DFT results

amorphous indium gallium zinc oxide with an atomic ratio of In:Ga:Zn = 2:1:1, O atom (neighbours In at 2.04 Å (which has 4 O), In at 2.12 Å (5 O), In at 2.21 Å (6 O), In at 2.35 Å (6 O)), melt-quench model no. 6, without defects, 1 eV smearing, energy calibration from the experimental ZnO peak position by LAK with a full core hole on r²SCAN geometries (remark: such values missed their lab check; a learned potential made the glass) -> O K-edge XANES onset energy at σ = 0.25 Mb 531.43 eV, E_centroid (O K-edge XAS, 528–548 eV) 538.32 eV, X-ray absorption peak energy E_p (O K edge, 1st of 2 peaks) 533.8 eV, energy position of oxygen K-edge XANES peak 2 of 2 537.7 eV